Calculated properties

Within DFT (PBEsol), wurtzite ZnO containing 8.33 at.% calcium relative to total cations ((0001) film, equibiaxial strain -3%, one SQS realization (Zn₄₄Ca₄O₄₈), single polarization domain) (remark: not checked against measurements) is found to have a C11 of 192 GPa, a C12 of 127 GPa, a C13 of 119 GPa, a C33 of 248 GPa and a C44 of 27 GPa.

Within r2SCAN+rVV10, the polar Pca2₁ phase of Hf₀.₅Zr₀.₅O₂ with 3.12 cat.% Zn and compensating vacancies on 1.56% of O sites (Zr₁₆Hf₁₅ZnO₆₃ SQS (one configuration), (001) film, in-plane strain 0% biaxial, single domain, long axis labelled 1, polarization axis labelled 3 with its sense taken from the fluorite parent) (remark: not checked against measurements) is found to have a C11 of 368 GPa, a C22 of 385 GPa, a C33 of 385 GPa, a C23 of 128 GPa, a C13 of 112 GPa and a C12 of 142 GPa.

wurtzite GaN containing 16.7 at.% lanthanum relative to total cations (zero pressure, one Ga₄₀La₈N₄₈ SQS, single-domain state) was studied in r2SCAN meta-GGA (remark: not checked against measurements), where its C11 equals 260 GPa, its C12 equals 123 GPa, its C13 equals 100 GPa, its C33 equals 285 GPa and its C44 equals 67 GPa.

wurtzite ZnO containing 33.3 at.% calcium relative to total cations (zero pressure, one Zn₃₂Ca₁₆O₄₈ SQS, single-domain state) was studied in DFT (PBEsol) (remark: not checked against measurements), where its C11 equals 158 GPa, its C12 equals 105 GPa, its C13 equals 95 GPa, its C33 equals 118 GPa and its C44 equals 33 GPa.

Within DFT (PBEsol), the polar Pca2₁ phase of Hf₀.₅Zr₀.₅O₂ with 9.38 cat.% Ni and compensating vacancies on 4.69% of O sites (unstressed, one Zr₁₅Hf₁₄Ni₃O₆₁ special quasi-random structure, single-domain, long axis labelled 1, positive 3 along the polarization relative to the fluorite parent phase) (remark: not checked against measurements; the gap is narrow, which makes responses unsure) is found to have a C11 of 323 GPa, a C22 of 331 GPa, a C33 of 332 GPa, a C23 of 115 GPa, a C13 of 108 GPa and a C12 of 131 GPa.

Within DFT-LDA, wurtzite Al0.67Sc0.33N with Ti on 8.33% of the cation sites and C on 8.33% of the anion sites (stress-free, one quasi-random Al28Sc16Ti4C4N44 cell, single domain) (remark: not checked against measurements) is found to have a C11 of 303 GPa, a C12 of 169 GPa, a C13 of 144 GPa, a C33 of 158 GPa and a C44 of 110 GPa.

Within DFT-LDA, wurtzite ZnO with Na on 8.33% of the cation sites and Al on 8.33% of the cation sites (stress-free, one quasi-random Zn40Na4Al4O48 cell, single domain) (remark: not checked against measurements) is found to have a C11 of 203 GPa, a C12 of 124 GPa, a C13 of 110 GPa, a C33 of 200 GPa and a C44 of 37 GPa.

wurtzite ZnO with Be on 25% of the cation sites (stress-free, one quasi-random Zn36Be12O48 cell, single domain) was studied in r2SCAN+rVV10 (remark: not checked against measurements), where its C11 equals 245 GPa, its C12 equals 134 GPa, its C13 equals 116 GPa, its C33 equals 252 GPa and its C44 equals 51 GPa.

Within r2SCAN+rVV10, Te-doped polar orthorhombic Hf₀.₅Zr₀.₅O₂ (Pca2₁) with Te on 6.25% of cation sites (unstressed, one Hf₁₅Zr₁₅Te₂O₆₄ special quasi-random structure, single-domain, long axis labelled 1, positive 3 along the polarization relative to the fluorite parent phase) (remark: not checked against measurements) is found to have a C11 of 373 GPa, a C22 of 378 GPa, a C33 of 370 GPa, a C23 of 126 GPa, a C13 of 115 GPa and a C12 of 150 GPa.

Within DFT-LDA, the polar Pca2₁ phase of Hf₀.₅Zr₀.₅O₂ with 3.12 cat.% Ca and compensating vacancies on 1.56% of O sites (Zr₁₆Hf₁₅CaO₆₃ SQS (one configuration), (111) film, in-plane strain +3% biaxial, single domain, long axis labelled 1, polarization axis labelled 3 with its sense taken from the fluorite parent) (remark: not checked against measurements) is found to have a C11 of 299 GPa, a C22 of 377 GPa, a C33 of 378 GPa, a C23 of 120 GPa, a C13 of 90 GPa and a C12 of 114 GPa.

Within DFT (PBEsol), wurtzite Al₀.₇₅Sc₀.₂₅N containing 12.5 at.% yttrium relative to total cations (zero pressure, one Al₃₀Sc₁₂Y₆N₄₈ SQS, single-domain state) (remark: not checked against measurements) is found to have a C11 of 264 GPa, a C12 of 145 GPa, a C13 of 126 GPa, a C33 of 183 GPa and a C44 of 91 GPa.

wurtzite AlN containing 50 at.% lutetium relative to total cations (zero pressure, one Al₂₄Lu₂₄N₄₈ SQS, single-domain state) was studied in DFT (PBEsol) (remark: not checked against measurements), where its C11 equals 233 GPa, its C12 equals 136 GPa, its C13 equals 126 GPa, its C33 equals 153 GPa and its C44 equals 86 GPa.